* HfCoB3 in Cmcm: r2SCAN meta-GGA density 9.869 g/cm³, mean distance to the nearest neighbour 1.961 Å, lattice constant a 3.300 Å, lattice constant b 17.77 Å, lattice constant c 3.098 Å, mean distance from Hf to its 12 nearest neighbours 2.460 Å
* NdPt2Ge2 in I4/mmm: GGA-PBEsol density 12.10 g/cm³, mean distance to the nearest neighbour 2.654 Å, lattice constant a 4.269 Å, lattice constant c 10.24 Å, mean distance from Ge to its 5 nearest neighbours 2.504 Å [lab value: a = 4.38, c = 9.865 Å (CeAl2Ga2 type)]